Calculated properties

At the r2SCAN meta-GGA level, Rb<sub>3</sub>AgMg<sub>4</sub>(PO<sub>4</sub>)<sub>4</sub>·4H<sub>2</sub>O (P1, no. 1) shows an E<sub>f</sub> of -2.1 eV/atom. At the r2SCAN meta-GGA level, Zn<sub>6</sub>Sc<sub>5</sub>N<sub>9</sub> (R-3m, no. 166) shows an E<sub>f</sub> of -1.1 eV/atom.